[DFT-PBE] hexagonal FeI3O9 (space group P63), uniaxial strain ∥ [0001]: +0.8% (remark: not the ground state): volume per atom = 15.8 Å3/atom
[DFT-PBE] tetragonal Nb3NiZn (space group I4mm), uniaxial strain ∥ [100]: -0.8%: volume per atom = 15.9 Å3/atom
[MACE-MPA-0 (machine-learned potential)] cubic CeRu4P12 (space group Im-3), P = 8 GPa: volume per atom = 14.8 Å3/atom
[DFT-r2SCAN] trigonal SnSi5 (space group P3m1): volume per atom = 22.3 Å3/atom